{"compound": "elpasolite Cs₂KAlF₆", "system": "gap: HSE06, wavelength: 193, thickness: 500", "method": "an independent-particle absorption spectrum (r2SCAN, shifted to HSE06's gap)", "Abbe number": 100.2}